r2SCAN+D3(BJ) predicts that F (I4/m) (at 0.5 GPa) has a D_calc of 2.146 g/cc. Measurements on F2 (solid) at ambient pressure find a density of 1.9 g/cm³.
r2SCAN+rVV10 gives W2HfMoS8 (P3m1) a D_calc of 6.548 g/cc, a mean nearest-neighbour distance of 2.440 angstrom, a unit-cell parameter a of 3.255 angstrom, a unit-cell parameter c of 24.83 angstrom and an average of the 6 shortest interatomic distances from the Hf site of 2.486 angstrom.
r²SCAN predicts that Pd5In (R32) has a D_calc of 11.45 g/cc, a mean nearest-neighbour distance of 2.782 angstrom, a unit-cell parameter a of 4.836 angstrom, a unit-cell parameter c of 13.89 angstrom and an average of the 12 shortest interatomic distances from the In site of 2.808 angstrom.
r2SCAN+D3(BJ) gives NbTiSSe3 (P3m1) a D_calc of 5.288 g/cc, a mean nearest-neighbour distance of 2.537 angstrom, a unit-cell parameter a of 3.434 angstrom, a unit-cell parameter c of 12.60 angstrom and an average of the 6 shortest interatomic distances from the Ti site of 2.508 angstrom.
r²SCAN predicts that In2Sn (P63/mmc) has a D_calc of 7.162 g/cc, a mean nearest-neighbour distance of 3.122 angstrom and an average of the 11 shortest interatomic distances from the Sn site of 3.349 angstrom.
r²SCAN predicts that BaCuInSi2 (I-4m2) has a D_calc of 5.690 g/cc, a mean nearest-neighbour distance of 2.727 angstrom, a unit-cell parameter a of 4.558 angstrom, a unit-cell parameter c of 10.45 angstrom and an average of the 4 shortest interatomic distances from the In site of 2.675 angstrom.
r²SCAN gives Mg3Sc4Ir (P4/mmm) a D_calc of 4.262 g/cc, a mean nearest-neighbour distance of 3.009 angstrom, a unit-cell parameter a of 3.293 angstrom, a unit-cell parameter c of 15.99 angstrom and an average of the 8 shortest interatomic distances from the Ir site of 2.794 angstrom.
r²SCAN gives WNiPt3 (Cm) a D_calc of 19.14 g/cc, a mean nearest-neighbour distance of 2.660 angstrom, a unit-cell parameter a of 8.644 angstrom, a unit-cell edge length b of 3.815 angstrom, a unit-cell parameter c of 6.084 angstrom and a lattice parameter β (conventional cell) of 134.3 degrees.